Simulation summary

| Crystal | Case | Theory | Remark | Result |
|---|---|---|---|---|
| amorphous InGaZnO_x (In/Ga/Zn molar ratio 4/1/1) | O atom (bonded to 2 In and 1 Ga at 1.85 to 2.19 Å), sample 6, generated by quenching, no defect introduced | LAK on r²SCAN geometries | such values missed their lab check; a learned potential made the glass | nuclear quadrupole coupling constant C_Q of ¹⁷O 3.55 MHz |
| cleavage of the Si-H bond of Si(GeH3)3-H (a cluster model of SiGe) by HF2⁻ with NH4⁺ in aqueous solution | 3 more waters included explicitly, 1 mol dm⁻³ etchant with its components already associated, proceeds associatively | LC-ωPBE-D3(BJ)/SMD//B3LYP-D4 | this method missed its lab check; no saddle was found, so a constrained structure stands in for it | ΔG‡(TS1) vs. separated reactants (Si–F formation + H transfer, 25 °C) 77.4 kJ mol⁻¹ |